Calculated properties

## tetragonal Pt2Al (I4/mmm, tetragonal)
rSCAN results
DOS within ~0.2 eV of E_F: 0.342 states/eV per atom
⟨v_F⟩: 8.975 10⁵ m/s
orientationally averaged unscreened plasma frequency: 7.656 eV
bare in-plane plasma frequency ω_p,ab: 7.527 eV
Drude plasma frequency for light polarized along c: 7.907 eV
mean ρ_0 × λ over crystal directions: 8.888 10⁻¹⁶ Ω m²

## Sc3VN4 (Cmmm)
PBEsol+SOC results
DOS within ~0.2 eV of E_F: 0.396 states/eV per atom
largest local spin magnetic moment μ_spin: 0.830 μ_B
maximum on-site orbital magnetic moment (absolute value): 0.021 μ_B

## Ga2C (P-3m1)
GGA-PBEsol results
DOS within ~0.2 eV of E_F: 0.201 states/eV per atom
⟨v_F⟩: 8.796 10⁵ m/s
orientationally averaged unscreened plasma frequency: 6.337 eV
bare in-plane plasma frequency ω_p,ab: 6.235 eV
Drude plasma frequency for light polarized along c: 6.537 eV
mean ρ_0 × λ over crystal directions: 13.98 10⁻¹⁶ Ω m²

## CoN (F-43m), -3% uniaxial strain along [110]
TM results
DOS within ~0.2 eV of E_F: 0.737 states/eV per atom
⟨v_F⟩: 4.773 10⁵ m/s
strain energy: 3.443 meV atom⁻¹
applied uniaxial stress (σ > 0 for tension): -3.991 GPa